DFT results

rhombohedral NbMoCN in R3m, #160
functional: HSE06
density of states within about 0.2 eV of the Fermi energy: 0.277 states/eV per atom
average band velocity magnitude at E$_{F}$: 6.777 10⁵ m/s

trigonal GaAl$_{2}$PN$_{2}$ in P3m1, #156
functional: PBEsol
density of states within about 0.2 eV of the Fermi energy: 0.114 states/eV per atom

orthorhombic nickel monophosphide in Cmcm, #63
functional: r2SCAN
density of states within about 0.2 eV of the Fermi energy: 0.393 states/eV per atom
average band velocity magnitude at E$_{F}$: 6.640 10⁵ m/s

ZrTi3Ge2 in I4mm
functional: r2SCAN
density of states within about 0.2 eV of the Fermi energy: 0.956 states/eV per atom

rhombohedral ordered In$_{0.2}$Ga$_{0.8}$P$_{0.4}$Sb$_{0.6}$ in R3m, #160, using the InGa$_{4}$P$_{2}$As$_{3}$ cell parameters
functional: PBEsol
density of states within about 0.2 eV of the Fermi energy: 0.028 states/eV per atom

orthorhombic Si$_{2}$Ge$_{3}$C in Imm2, #44, under 10 GPa pressure
functional: r2SCAN
density of states within about 0.2 eV of the Fermi energy: 0.029 states/eV per atom

orthorhombic YRhIn$_{2}$ in Cmcm, #63
functional: HSE06
remark: doubtful
density of states within about 0.2 eV of the Fermi energy: 0.450 states/eV per atom

trigonal TiNb$_{2}$V$_{2}$N$_{5}$ in P3m1, #156
functional: r2SCAN
density of states within about 0.2 eV of the Fermi energy: 0.301 states/eV per atom

Ti3RuCN in Imm2
functional: PBEsol
density of states within about 0.2 eV of the Fermi energy: 0.724 states/eV per atom
VRH shear modulus G: 97.69 GPa
E$_{VRH}$: 249.6 GPa
isotropically averaged Drude plasma energy: 2.823 eV
ρ$_{0λ}$ averaged over transport directions: 13.60 10⁻¹⁶ Ω m²
VRH Poisson's ratio: 0.278

tetragonal Ag$_{2}$CuAsTe$_{4}$ in I$\bar{4}$, #82
functional: TM
density of states within about 0.2 eV of the Fermi energy: 0.252 states/eV per atom

Pt5AlSn in P4/mmm
functional: LDA (VWN)
density of states within about 0.2 eV of the Fermi energy: 0.460 states/eV per atom

tetragonal ordered HgGe$_{0.5}$Si$_{0.5}$Bi$_{2}$ in I$\bar{4}$, #82
functional: r²SCAN+rVV10+SOC
density of states within about 0.2 eV of the Fermi energy: 0.142 states/eV per atom

FeB-type hafnium monosilicide, under 5 GPa pressure
functional: LDA
density of states within about 0.2 eV of the Fermi energy: 0.226 states/eV per atom

tetragonal ordered Mg$_{0.5}$Hg$_{0.5}$S in I4$_{1}$/amd, #141
functional: LDA
density of states within about 0.2 eV of the Fermi energy: 0.142 states/eV per atom

orthorhombic NbVFe in Imma, #74
functional: optB88-vdW
density of states within about 0.2 eV of the Fermi energy: 1.313 states/eV per atom

tetragonal CoNi$_{2}$Ga in P4/mmm, #123, using the PtNi$_{2}$Ga cell parameters
functional: LDA
density of states within about 0.2 eV of the Fermi energy: 1.272 states/eV per atom
average band velocity magnitude at E$_{F}$: 1.823 10⁵ m/s
spin polarisation of the electronic states near the Fermi level: -73.05 %
maximum spin magnetic moment on a single atom: 1.250 Bohr magnetons